Computed values

1. YCuO3 (space group Pbcm), N substituting for O (next to 2 Cu), 1 in 24: r2SCAN+D3(BJ)-ATM substitutional energy 4.15 eV
2. PtSbSe (space group #31): PET-MAD-S 1.6 (machine-learned potential) V/N 22.7 Å³/atom
3. Zr$_{3}$MgN (space group #221), N-site P, on 1 of 8 sublattice sites: PET-OMat-S (machine-learned potential) substitutional energy 2.32 eV
4. GaIn$_{5}$Se$_{4}$S$_{2}$ (space group #156), neutral Ga self-interstitial, supercell size: 36 atoms, reference: pure elements: PET-OMAD-S+D3(BJ) (machine-learned potential) E$_{form}$ 1.29 eV